Simulation summary

Co2YP2 (No. 129), Zn(Co) defect (4-fold site), 1 out of 16
functional: PBEsol
DOS near EF (about ±0.4 eV): 0.500 states/eV per atom
spin polarisation near the Fermi level: 1.43 %
largest single-site spin moment (m_max): 0.483 μB

AuCaBa2 (No. 160), O(i)⁰ defect, 28-site supercell
functional: r2SCAN
DOS near EF (about ±0.4 eV): 0.995 states/eV per atom

Co2FeSi (Fm-3m), Cd substituting for Co, 1 in 16
functional: PBEsol
DOS near EF (about ±0.4 eV): 1.028 states/eV per atom
spin polarisation near the Fermi level: -64.13 %
total spin moment ms of the cell: 40.31 μB
largest single-site spin moment (m_max): 2.711 μB

TaHf2TiSe8 (No. 10)
functional: r2SCAN+D3(BJ)+SOC
DOS near EF (about ±0.4 eV): 0.335 states/eV per atom

Zr2HfCo6Si6 (No. 139)
functional: PBEsol
DOS near EF (about ±0.4 eV): 0.563 states/eV per atom
VRH shear modulus G: 117.9 GPa
Young's modulus E in the Hill approximation: 296.1 GPa
elastic stiffness coefficient c11: 331.0 GPa
elastic stiffness coefficient c12: 133.1 GPa
elastic stiffness coefficient c13: 134.5 GPa

SnZn3Sr2Ge4 (No. 115), Ge(Zn)⁰ defect (5-fold site), 30-site supercell
functional: HSE06
DOS near EF (about ±0.4 eV): 0.212 states/eV per atom

VNbO4 (No. 63)
functional: TPSS
DOS near EF (about ±0.4 eV): 0.423 states/eV per atom
spin polarisation near the Fermi level: 99.27 %
largest single-site spin moment (m_max): 1.786 μB

Ru3Sr6O14 (No. 143), Ir(Ru) defect (site 2 of 3), 1 out of 6
functional: BLYP
remark: not the ground state
DOS near EF (about ±0.4 eV): 0.381 states/eV per atom
spin polarisation near the Fermi level: -13.89 %
total spin moment ms of the cell: 10.64 μB
largest single-site spin moment (m_max): 1.762 μB